Simulation summary

Calculations on Ga1 Mg1 Pt2 (No. 194) with PET-OMat-S (machine-learned potential) (remark: without LO-TO splitting) yield a top zone-centre optical mode of 248 cm-1. With DFT-HSE06, we obtain for the (100) As1 Ga5 N2 P2 surface (No. 44) (3.6 Å thin film) a calculated min. direct gap of 1.307 eV. Calculations on the (10-10) In1 Pt1 Sr1 surface (No. 189) (13.1 Å thin film) with DFT (LDA) (remark: doubtful: it includes the strain energy of another functional's geometry) yield a surface energy per unit area of 1.08 J m⁻². With DFT-r2SCAN, we obtain for the (001) Pt2 Ru1 surface (No. 139) (11.7 Å thin film) a mean nearest-neighbour (NN) spacing of 2.671 angstrom, a film thickness (nucleus to nucleus) of 9.543 angstrom and a shortest nearest-neighbor distance of 2.650 angstrom. Calculations on the (100) surface of RbLiBr2 (Immm) (4.3 Å film) with DFT-HSE06 yield an electron affinity of 1.51 eV. Calculations on the (10-10) surface of Ti6CoS2 (P-62m) (17.3 Å film) with DFT-PBEsol yield a magnetization M of 0.07 μB/atom. Calculations on Pd1 Si1 Ti1 (No. 62) with DFT-PBEsol yield a V/N of 14.4 A^3/atom. With PET-OMat-S (machine-learned potential), we obtain for Ti2RhPtGa2 (P-6m2) a shear modulus (VRH average) of 42.52 GPa, an aggregate Young's modulus Y (VRH) of 116.8 GPa, an elastic constant C11 of 275.9 GPa, an elastic constant C12 of 143.4 GPa, an elastic constant C13 of 92.55 GPa and an elastic constant C33 of 208.8 GPa. Calculations on Hg1 P2 (No. 194) with DFT-r2SCAN (remark: doubtful: it includes the strain energy of another functional's geometry) yield a formation energy from the elements of 0.04 eV atom⁻¹. Calculations on a sheet of PdSeO3 with MS1 yield an ionisation energy of 4.89 eV. With PET-MAD-S 1.6 (machine-learned potential), we obtain for a neutral Ga vacancy (next to 2 N and 2 P) in Ga3N2P (I-4m2) (30-atom cell, from the pure elements) a ΔEf of 2.24 eV. With vdW-DF2, we obtain for Mg2 O8 Os1 Ru1 (No. 3) a magnetization M of 0.15 μB/atom. Calculations on V_Zr (q = 0) (next to 4 Mg and 8 Zr) in Mg1 Zr3 (No. 123) (36 atoms/cell) with mBEEF yield a near-Fermi-level density of states (DOS, window half-width ≈ 0.4 eV) of 0.975 states/eV per atom. Calculations on the (100) surface of Pt2Pd2Ni5 (C2/m) (15.6 Å film) with HISS yield a vacuum work function of 4.49 eV. Calculations on Cu4Ga3FeS8 (C2) with PBEsol+DMFT yield a calculated band gap of 0.00 eV. With DFT-r2SCAN, we obtain for Mg4 Sr3 Y1 (No. 123) a length of lattice vector a of 4.065 angstrom and a lattice constant c of 16.58 angstrom.